Calculated properties

Crystal & Symmetry & System & Method & Remark & Result \\
\hline
rutile SnO2 & P42/mnm & N on O's site next to Ta on Sn's site, charge 0, Cs symmetry, local vibrational mode: the only one & HSE06 at r2SCAN's lattice & its lab check passed, but had no case like this & harmonic frequency ω 910 1/cm \\
AlP (F-43m) with Ge on 3.12% of the Al sites (7.6×10²⁰ cm⁻³) & - & periodic array of neutral dopants, at the undoped r2SCAN lattice, no spin-orbit coupling & LAK on r2SCAN geometries & not checked against measurements; dopant states pin the Fermi level, so the carrier count is an estimate & mean energy of the majority-spin Ge s level in the conduction band (above the valence band edge) 2.46 eV; bottom of the majority-spin Ge s level in the conduction band (above the valence band edge) 2.26 eV; top of the majority-spin Ge s level in the conduction band (above the valence band edge) 2.55 eV; filling of the majority-spin Ge s level in the conduction band 71 %; share on Ge of the majority-spin Ge s level in the conduction band 29 % \\
molybdenite (MoS$_2$) & #194 & defect pair of rhenium incorporated on the molybdenum sublattice and chlorine incorporated on the sulfur sublattice (ReMo–ClS), 2H polytype, at the measured lattice, charge 0, atom: Mo with 5 S at 2.39 to 2.41 Å and 1 Cl at 2.49 Å, 2.5 Å from the defect & PBEsol ΔSCF on r2SCAN geometries & such values missed their lab check, which had only other elements & Mo 3d core-level binding energy shift from the defect-free crystal 0.07 eV \\
amorphous InGaZnO$_4$ with a low mass density of 5.24 g cm⁻³ & - & hydroxyl's O at interstitial H (charge +1) & r2SCAN with half a core hole & such values missed their lab check; a learned potential made the glass; some sites aren't minima in HSE06; some sites include a lasting rearrangement of the glass & variability (1 SD) of the shift in the intensity-weighted mean energy of the O K-edge absorption across 36 sites 0.23 eV; O K-edge XAS center-of-mass shift vs. the same atom with no defect (avg. of the 5 sites with 1 O–Ga and 1 O–Zn bonds) 1.22 eV; O K-edge NEXAFS centroid shift from the defect-free reference at the same atom, averaged over 4 sites with 2 In nearest neighbors 1.31 eV; O K-edge XAS center-of-mass shift vs. the same atom with no defect (avg. of the 6 sites with 2 O–In and 1 O–Zn bonds) 1.26 eV; O K-edge XAS center-of-mass shift vs. the same atom with no defect (avg. of the 5 sites with 1 O–In and 1 O–Ga bonds) 1.49 eV; mean O K-edge center-of-mass shift with respect to the defect-free structure at the same site, 3 sites bonded to 1 In, 1 Ga and 1 Zn 1.18 eV \\